cleavage of the Al–N bond by aqueous HF2⁻ in the Al(OH)F(H2O)-NHAl(OH)2(H2O) cluster model of AlN, with 3 extra explicit water molecules and 1 M etchant, route where the new group first attaches to the metal / ωB97M-V/C-PCM//B3LYP-D4 (remark: this method missed its lab check; rough, as its top isn't a saddle; the metal has fewer neighbors than in many solids, so may react far more easily than its film; the metal may hold too few waters; ωB97M-V's barriers on metals are below measured ones; forms with a further bridge, which can be much lower, were left out) / Gibbs energy barrier at 25 °C (largest rise from the reactants or any minimum reached first): 48.1 kJ/mol / log10 of the Eyring rate per bond in s⁻¹ (25 °C, 1 mol/L of etchant): 4.4
VN (space group P-6m2, No. 187), Bi diffusion by exchange with a vacancy, substitutional on the N site, paired with V_N / PBEsol on r2SCAN geometries (remark: not checked against measurements; a structure wasn't relaxed in its final electronic state) / solute-vacancy binding energy (positive if they attract): 0.89 eV
Si(001)-(2×1):Cl surface, band of the Ge-Si stretch of Si bonded to three Cl and Ge (mixed with the symmetric Si-Cl stretch of Cl bonded to Si; skeletal bend at Si bonded to three Cl and Ge; one mode per cell) at the reacting site after the step SiCl2(g) + Cl* → SiCl3* (at a surface Ge atom next to Ge), simulation cell of 2.4 nm² / DFT-PBEsol (remark: not checked against measurements; the product may have lower forms) / infrared intensity (per cell, field normal to the surface): 0.4 km/mol
β-Ga2O3 (space group C2/m), Fe on Ga's site next to Li on Ga's site, charge -2, spin 5/2, on the Ga site with 6 O at a mean 2.00 Å and the Ga site with 6 O at a mean 2.00 Å, about C1 symmetry, nucleus: Ga with 4 O at 1.79 to 1.88 Å, 3.23 Å from the atom with the most spin / PBEsol on HSE06 geometries / quadrupole coupling eQVzz/h of ⁶⁹Ga: -21.1 MHz / net spin on the atom (in its Voronoi cell): 0.018 electrons
InGaZnO4 in the amorphous state, O atom (bonded to 2 In, 1 Ga and 1 Zn; 2.88 Å from the defect) at an O vacancy with one H 2.3 Å away (charge -1; as H on metal; the missing O was bonded to 3 In and 1 Ga; the metals nearest to the vacant site are In at 1.9 Å, In at 1.9 Å, Ga at 2.1 Å, In at 2.6 Å and Ga at 3.6 Å) / HSE06 on r2SCAN geometries (remark: such values missed their lab check; a learned potential made the glass; it may ionize in a larger cell; metals trap two of the electrons, and in HSE06 such forms are almost never as stable as charge +1) / quadrupole coupling C_Q of ¹⁷O: 3.43 MHz
amorphous In-Zn mixed oxide with a molar In-to-Zn ratio of 2:1, O atom (of a hydroxyl; neighbours Zn at 1.99 Å (which has 4 O), In at 2.15 Å (5 O), Zn at 2.32 Å (5 O); H at 0.987 Å; 0.99 Å from the defect) at interstitial H (charge +1; as a hydroxyl; nearest metals Zn at 2.3 Å, Zn at 2.4 Å, In at 2.7 Å, Zn at 2.9 Å and In at 2.9 Å), broadening of 1 eV, energy axis shifted so the ZnO peak matches experiment / LAK with a full core hole on r2SCAN geometries (remark: not checked against measurements; a learned potential made the glass) / peak cross-section of the O K-edge absorption (1st of 2 peaks): 1.16 Mb / peak cross-section of the O K-edge absorption (2nd of 2 peaks): 0.93 Mb
a free-standing (010) film of 6 cation layers cut from polar orthorhombic (Pca21) ZrO2, polar axis c, with 2 HF taken up on each face per 27 Å² cell / r2SCAN+rVV10 (remark: not checked against measurements; the bare film is only metastable) / energy change from the bare film (per HF taken up, negative if favorable): -2.464 eV
polar o-Hf0.5Zr0.5O2 with 12.5% of the cations replaced by Ti, (111) thin film under +2% epitaxial strain, equal biaxial, one Hf14Zr14Ti4O64 SQS supercell, single-domain, Cartesian 1 along the longest lattice vector of the polar cell, 3 along +P with fluorite as the zero of polarization / DFT-PBEsol (remark: not checked against measurements) / piezoelectric constant e33: -3.70 C/m² / piezoelectric constant e31: -6.80 C/m² / piezoelectric constant e32: -4.54 C/m² / piezoelectric constant e15: -1.22 C/m² / piezoelectric constant e24: 0.62 C/m²
O_i point defect near the interface of a-HfO2 on a-Al2O3, 3.1 Å from interface 1 in a-HfO2, coordinated by 2 Hf and 1 O in the +2 charge state and by 3 Hf in the -2 charge state / DFT-HSE06 (remark: one site in one model; a metastable level; the glass itself may hold the carrier; includes a wider rearrangement of the stack; the defect moves or rebonds away from this site; not converged with the cell's size; this method missed its lab check) / transition level above valence band of amorphous HfO2 (+1/0): 0.55 eV / transition level below conduction band of amorphous HfO2 (+1/0): 5.00 eV / transition level above valence band of amorphous Al2O3 (+1/0): 0.72 eV / transition level below conduction band of amorphous Al2O3 (+1/0): 4.72 eV
a shorted capacitor of polar (Pca21) Hf0.5Zr0.5O2 (111) between Ru(0001) electrodes, 6 cation planes thick, ordered alloy, hcp Ru strained to fit the film, abrupt single-domain model, polarization counted from cubic fluorite, with W in place of the metal of the electrode's first plane at its top interface, polarized toward the top interface, at the interface that the polarization points away from / r2SCAN+rVV10 (remark: not checked against measurements; the film became distorted at an interface) / distance from the film's outermost cations to the electrode's first plane: 2.86 Å / buckling of the electrode's first plane: 0.15 Å / Bader charge of the nearer half of the electrode: 1.25 e/nm² / mean Bader charge of the film's outermost O: -1.24 e / greatest height of the film's O beyond its outermost cations: 0.94 Å
amorphous In-Zn mixed oxide with a molar In-to-Zn ratio of 5:1, O atom (of a hydroxyl; neighbours In at 2.24 Å (which has 6 O), In at 2.37 Å (6 O), In at 2.46 Å (6 O); H at 0.971 Å; 0.97 Å from the defect) at interstitial H (charge +1; as a hydroxyl; nearest metals In at 2.7 Å, Zn at 2.7 Å, In at 2.8 Å, In at 2.9 Å and In at 3.2 Å) / LAK ΔSCF on r2SCAN geometries (remark: a learned potential made the glass; includes a lasting rearrangement of the glass; without the cell's charged background, about 0.2 eV higher per unit of positive charge) / core-level O 1s binding-energy shift (relative to its element's mean in the defect-free film): 1.78 eV
W diffusion along the Σ7 (21-30)[0001] symmetric tilt grain boundary in hcp Ru / DFT-r2SCAN (remark: this method missed its lab check) / segregation energy from its most stable site in bulk Ru (negative if bound): -0.34 eV
corundum (Al2O3), C replacing O, net magnetization 0 μB (q = +2), 1 μB (q = +1) / DFT-r2SCAN (remark: it has rearranged away from the named sites; a lower electronic state was found; one charge is never the lowest (negative U); such energies were too low in their lab check) / vertical emission energy if radiative (electron capture at charge +2): 1.00 eV / vertical photoionization energy (hole release from charge +2): 6.15 eV
Ta(CH3O)4(NH2)* → Ta(CH3O)4(NH)* + H* on the N-terminated ε-TaN(10-11) surface / optB88-vdW//rev-vdW-DF2 (remark: this method puts whole depositions too far uphill; a bond is so stretched that an adsorbate may be little more than its pieces) / reaction energy (each species adsorbed separately): -1.03 eV
Ni2Si (space group Pnma, No. 62), freestanding [010]-oriented nanowire, 0.57 nm in diameter,, 9-atom Ni6Si3 repeat unit / RPBE on rescaled r2SCAN geometries (remark: functionals differ widely on its moments) / density of states at the Fermi level: 0.862 states/(eV atom)
amorphous In-Zn oxide (In:Zn = 1:1), Zn atom (bonded to 4 O; to 3 O without the defect; 3.52 Å from the defect) at interstitial H (charge -1; as a hydroxyl; nearest metals Zn at 2.4 Å, Zn at 2.5 Å, Zn at 2.6 Å, Zn at 2.8 Å and In at 3.3 Å) / DFT-r2SCAN (remark: such values missed their lab check; a learned potential made the glass; it may ionize in a larger cell; metals trap two of the electrons, and in HSE06 such forms are almost never as stable as charge +1) / quadrupole coupling C_Q of ⁶⁷Zn: 34.9 MHz / field-gradient asymmetry η: 0.48